Cu2FeF6 (space group P42/mnm) | r²SCAN | magnetization M 0.67 Bohr magnetons per atom
TaW4 (space group C2/m) | PET-OMat-S (machine-learned potential) | enthalpy of formation -0.06 eV per atom
Ca2CoReO6 (space group P21/c) | PBE+U | a 5.406 Å | unit-cell parameter b 5.644 Å | cell length c 9.434 Å | cell angle beta (conventional cell) 124.7 deg
WMoSe4 (space group C2/m) | PBE+D3(BJ) | minimum first-shell distance around Se 2.530 Å | longest Se bond length in the first coordination shell 2.534 Å